DFT results

RbMnGaF6 (space group Pnma) by DFT (r2SCAN) -> net magnetic moment 0.00 μB/atom
BiScO4 (space group P2/c), (100) surface by DFT (r2SCAN) -> surface energy 1.08 J/m2
In4Sn3O12 (space group No. 2), Na_In defect by the study of a defect (r2SCAN, against HSE06's band edges) -> defect's formation energy in mid-gap, under the growth that favours it 3.21 eV
TaNiGe (space group No. 62) by PBEsol, from the Fermi surface -> mean plasma frequency 2.84 eV
Co3PdN (space group No. 221) by DFT (r2SCAN) -> computed band gap 0.00 eV
Ra3Ir2O9 (space group R-3c) by DFT (r2SCAN) -> volume 15.5 Å³/atom
BaAgZn (space group No. 187) by DFT (r2SCAN) -> volume 29.0 Å³/atom
Ta4Nb3Co6 (space group R-3m) by DFT (r2SCAN) -> largest atomic moment 1.05 μB, magnetisation 0.00 T, size of the spin polarisation at Fermi level 0.00 %, lead of parallel spins over the best other order -7 meV per magnetic atom
HfSe2S (space group No. 11) by an optimally tuned hybrid (PBE-based, with a spin-orbit correction) -> computed excess of the least direct gap over the band gap, by the optimally tuned hybrid 0.18 eV
WCr2 (space group No. 139), nonmagnetic calculation by DFT (r2SCAN) -> formation energy 0.23 eV/atom
rock-salt ThN by DFT (r2SCAN) -> density 11.83 g/cm³, cohesive energy 7.09 eV/atom, states at Fermi level 0.51 per eV per atom; vs experiment: density 11.91 g/cm³ (B1), cohesive energy 1426 kJ/mol (heats of formation)
Rb2CdSnTe4 (space group No. 121) by hybrid DFT (HSE06) -> computed band gap 1.51 eV